First-principles data

DD-PBE0 on HSE06 geometries predicts that a Cu-on-Ge substitution (Cu(Ge)) in rutile GeO2 (P42/mnm) (charge -2, spin 1/2, about C2h symmetry, nucleus: Ge with 6 O at 1.83 to 1.96 Å, 3.38 Å from the atom with the most spin, mean of 2 alike) (remark: the sign means little, as η is near 1) has a germanium-73 quadrupole coupling constant (QCC) of -9.94 MHz.
HSE06 predicts that Ge on In's site next to Mg on In's site in bixbyite In2O3 (Ia-3) (charge +1, spin 1/2, on the In site with 6 O at a mean 2.18 Å and the In site with 6 O at a mean 2.19 Å, about C1 symmetry, nucleus: Ge with 6 O at 1.91 to 1.98 Å, part of the defect, 5.12 Å from the atom with the most spin) (remark: a lower, rearranged state exists) has a germanium-73 quadrupole coupling constant (QCC) of -11.9 MHz, an asymmetry parameter η of 0.46 and an integrated spin magnetization in the atom's Voronoi volume of 0.000 electrons.